DFT results

According to HSE06 ΔSCF on r2SCAN geometries, an In atom (neighbours O at 2.05, 2.12 and 2.16 Å; H at 1.71 and 2.39 Å; nearest metal Zn at 2.99 Å; 1.71 Å from the defect) at an O vacancy holding two H (charge 0; as two H on metals; the missing O was bonded to 3 In and 1 Ga; nearest metals Ga at 1.9 Å, In at 2.3 Å, In at 2.3 Å, In at 2.4 Å and In at 3.5 Å) in amorphous In-Ga-Zn oxide (In:Ga:Zn = 5:1:3) (remark: not checked against measurements; a learned potential made the glass) has an In 3d XPS binding energy shift vs. the mean over In atoms in the defect-free film of 0.27 eV.

According to r2SCAN ΔSCF, an In atom (neighbours O at 2.09, 2.11, 2.19, 2.23 and 2.36 Å; nearest metal Ga at 2.90 Å; 2.26 Å from the defect) at an O vacancy (charge +2; the missing O was bonded to 1 In, 1 Ga and 2 Zn; nearest metals In at 2.3 Å, Zn at 2.4 Å, Zn at 2.5 Å, Ga at 2.8 Å and Zn at 3.4 Å) in a-InGaZnO4 at a low density of 5.24 g/cm³ (remark: not checked against measurements; a learned potential made the glass; without the cell's charged background, about 0.2 eV higher per unit of positive charge) has an In 3d XPS binding energy shift vs. the mean over In atoms in the defect-free film of 0.85 eV.

According to LAK ΔSCF on r2SCAN geometries, the nearest metal to an H on metal at an O vacancy holding one H (charge +1) in amorphous In-Ga-Zn oxide (In:Ga:Zn = 2:1:1) (remark: not checked against measurements; a learned potential made the glass; without the cell's charged background, about 0.2 eV higher per unit of positive charge; some sites include a lasting rearrangement of the glass) has a site-averaged In 3d CLS (7 In sites, site BE minus mean In BE in the defect-free film) of 0.17 eV, a minimum In 3d core-level binding-energy shift over 7 In sites (relative to the In mean in the defect-free film) of -0.12 eV, an In 3d core-level shift (CLS) from the mean In 3d BE of the defect-free film, maximum across the 7 sites that are In of 0.34 eV, a site-averaged Zn 2p CLS (6 Zn sites, site BE minus mean Zn BE in the defect-free film) of 0.44 eV, a minimum Zn 2p core-level binding-energy shift over 6 Zn sites (relative to the Zn mean in the defect-free film) of 0.20 eV and a Zn 2p core-level shift (CLS) from the mean Zn 2p BE of the defect-free film, maximum across the 6 sites that are Zn of 0.89 eV.

According to r2SCAN ΔSCF, an In atom (with a share of the trapped electrons; neighbours O at 2.09, 2.17, 2.19 and 2.38 Å; nearest metal In at 2.78 Å; 2.77 Å from the defect) at interstitial H (charge -1; as a hydroxyl; nearest metals Zn at 2.4 Å, In at 2.6 Å, In at 2.8 Å, In at 2.9 Å and In at 3.1 Å) in amorphous phase of In-Ga-Zn-O with 5:1:6 cation stoichiometry (remark: not checked against measurements; a learned potential made the glass; metals trap two of the electrons, and in HSE06 such forms are almost never as stable as charge +1; includes a lasting rearrangement of the glass; without the cell's charged background, about 0.2 eV higher per unit of positive charge) has an In 3d XPS binding energy shift vs. the mean over In atoms in the defect-free film of -0.11 eV.

At the LAK ΔSCF on r2SCAN geometries level, an In atom (with a share of the trapped electrons; neighbours O at 2.11, 2.20, 2.21 and 2.22 Å; nearest metal In at 3.11 Å; 1.69 Å from the defect) at an O vacancy (charge 0; the missing O was bonded to 3 In; nearest metals In at 1.7 Å, In at 2.0 Å, In at 2.6 Å, In at 3.8 Å and In at 3.8 Å) in amorphous form of In2O3 (remark: not checked against measurements; a learned potential made the glass; it may ionize in a larger cell) shows an In 3d XPS binding energy shift vs. the mean over In atoms in the defect-free film of -0.31 eV.

According to LAK ΔSCF on r2SCAN geometries, an In atom (neighbours O at 2.07, 2.08, 2.19, 2.20 and 2.24 Å; nearest metal Ga at 3.28 Å; 2.59 Å from the defect) at an O vacancy (charge +2; the missing O was bonded to 2 In and 1 Ga; nearest metals Ga at 1.8 Å, In at 2.5 Å, In at 2.6 Å, In at 2.9 Å and In at 3.4 Å) in amorphous ternary oxide containing indium and gallium in a mole ratio of 2 to 1 (remark: not checked against measurements; a learned potential made the glass; includes a lasting rearrangement of the glass; without the cell's charged background, about 0.2 eV higher per unit of positive charge) has an In 3d XPS binding energy shift vs. the mean over In atoms in the defect-free film of 0.48 eV.

According to LAK ΔSCF on r2SCAN geometries, an In atom (neighbours O at 2.11, 2.11, 2.13, 2.13 and 2.28 Å; nearest metal Zn at 3.02 Å) in amorphous phase of In-Ga-Zn-O with 3:1:2 cation stoichiometry (defect-free, quenched sample 4) (remark: not checked against measurements; a learned potential made the glass) has an In 3d XPS binding energy shift vs. the mean over In atoms in the defect-free film of 0.31 eV.

At the HSE06 ΔSCF level, an In atom (bonded to 5 O at 2.02 to 2.25 Å; 2.6 Å from the defect's centre; 1.0 Å into the amorphous InGaZnO4 from the interface) at an O vacancy with added H (charge +2; spin moment 1 μB; 1.4 Å into the amorphous InGaZnO4 from the interface) in a stack of amorphous InGaZnO4 capped with amorphous SiO2 (remark: atoms' shifts narrowly missed their lab check; one small model of the interface; the mean of any spin-split line; includes a wider rearrangement of the stack; atoms move off their sites; the passivant doesn't stay bonded at the defect) shows a core-level shift (CLS) of In 3d from its mean binding energy inside the pristine (defect-free) amorphous InGaZnO4 of 1.24 eV.

At the HSE06 ΔSCF on r2SCAN geometries level, an In atom (with a share of the trapped electrons; neighbours O at 2.24, 2.24, 2.26 and 2.32 Å; nearest metal Zn at 2.72 Å; 2.08 Å from the defect) at an O vacancy (charge 0; the missing O was bonded to 3 In and 1 Zn; nearest metals Zn at 1.8 Å, In at 2.1 Å, In at 2.6 Å, In at 2.7 Å and Ga at 3.1 Å) in amorphous In-Ga-Zn oxide (In:Ga:Zn = 4:2:3) (remark: not checked against measurements; a learned potential made the glass) shows an In 3d XPS binding energy shift vs. the mean over In atoms in the defect-free film of -0.46 eV.

According to HSE06 ΔSCF on r2SCAN geometries, an In atom (with a share of the trapped electrons; neighbours O at 2.14, 2.23 and 2.27 Å; nearest metal In at 2.88 Å; 3.55 Å from the defect) at interstitial H (charge -1; as a hydroxyl; nearest metals Zn at 2.2 Å, In at 2.4 Å, In at 2.6 Å, Ga at 2.7 Å and Zn at 3.2 Å) in amorphous phase of In-Ga-Zn-O with 4:1:1 cation stoichiometry (remark: not checked against measurements; a learned potential made the glass; the structure isn't a minimum in HSE06; metals trap two of the electrons, and in HSE06 such forms are almost never as stable as charge +1; includes a lasting rearrangement of the glass; without the cell's charged background, about 0.2 eV higher per unit of positive charge) has an In 3d XPS binding energy shift vs. the mean over In atoms in the defect-free film of -0.20 eV.

According to LAK ΔSCF on r2SCAN geometries, an In atom (neighbours O at 2.02, 2.06, 2.08, 2.20 and 2.56 Å; nearest metal Ga at 3.33 Å) in amorphous In-Ga-Zn oxide (In:Ga:Zn = 1:4:1) (defect-free, quenched sample 1) (remark: not checked against measurements; a learned potential made the glass) has an In 3d XPS binding energy shift vs. the mean over In atoms in the defect-free film of 0.11 eV.

According to LAK ΔSCF on r2SCAN geometries, an In atom (with a share of the trapped electrons; neighbours O at 2.11, 2.14, 2.26 and 2.46 Å; nearest metal In at 2.83 Å; 1.69 Å from the defect) at an O vacancy holding one H (charge -1; as H on metal; the missing O was bonded to 3 In and 1 Zn; nearest metals In at 1.7 Å, In at 2.3 Å, In at 2.5 Å, In at 2.5 Å and Zn at 3.5 Å) in amorphous ternary oxide containing indium and zinc in a mole ratio of 1 to 1 (remark: not checked against measurements; a learned potential made the glass; it may ionize in a larger cell; metals trap two of the electrons, and in HSE06 such forms are almost never as stable as charge +1; without the cell's charged background, about 0.2 eV higher per unit of positive charge) has an In 3d XPS binding energy shift vs. the mean over In atoms in the defect-free film of -0.65 eV.

According to LAK ΔSCF on r2SCAN geometries, an In atom (neighbours O at 2.16, 2.17, 2.17 and 2.23 Å; H at 1.76 Å; nearest metal Zn at 3.05 Å; 1.76 Å from the defect) at an O vacancy holding two H (charge +2; as one H on metal and a hydroxyl; the missing O was bonded to 3 In; nearest metals In at 2.1 Å, In at 2.2 Å, In at 2.9 Å, Zn at 3.5 Å and In at 3.6 Å) in amorphous ternary oxide containing indium and zinc in a mole ratio of 1 to 5 (remark: not checked against measurements; a learned potential made the glass; without the cell's charged background, about 0.2 eV higher per unit of positive charge) has an In 3d XPS binding energy shift vs. the mean over In atoms in the defect-free film of 0.12 eV.